Calculated properties

LiNbO3-type lithium tantalate, substitutional Mo on the Li site (Mo<sub>Li</sub>) / HSE06 (remark: further charges may be stable) / E<sub>ZPL</sub> (electron capture, initial charge +4): 2.71 eV / Franck–Condon relaxation energy on electron trapping by the +4 charge state: 1.15 eV / average phonon energy ⟨ħω⟩ for electron trapping at a defect of charge +4: 79 meV / lower limit on the Huang–Rhys factor for electron capture by a center of charge +4: 14.6 / classical barrier for nonradiative electron capture in the +4 charge state: 0.52 eV / peak photon energy emitted if electron capture by the +4 charge state is radiative: 1.55 eV